Computed values

compound  symmetry  case  functional  result  lab value
Sr2FeTaO6  No. 14  (10-1) slab, terminated by 2 O over O, from the bulk band edges  HSE06 hybrid DFT  E_vac − E_VBM 7.16 eV  -
half-Heusler ScAuSn  -  Mg substituting for Sc, in the growth that favours it most  r2SCAN with HSE06 band edges  midgap formation energy 0.07 eV  -
LaI2Cl  Cmcm  -  HSE06 hybrid DFT  theoretical bandgap in the monolayer limit 3.93 eV  -
zinc-blende ZnSe  -  (100) slab, terminated by a half layer of Zn over Se, from the bulk band edges  r2SCAN meta-GGA  E_vac − E_VBM 5.61 eV  ZnSe (F-43m): ionisation energy 6.82 eV (vacuum-cleaved surface)
wurtzite InP  No. 186  (11-20) slab, terminated by InP over InP, from the bulk band edges  r2SCAN+rVV10  E_vac − E_CBM 4.17 eV  InP (F-43m): electron affinity 4.4 eV (300 K)
CuTiPS5  No. 2  -  HSE06 hybrid DFT  theoretical bandgap in the monolayer limit 1.44 eV  -
SiSe2  No. 115  -  HSE06 hybrid DFT  theoretical bandgap in the monolayer limit 2.02 eV  -
La0.25Y0.75VO3  No. 14  random solid solution  r2SCAN+U  V/N 11.5 Å³ per atom  -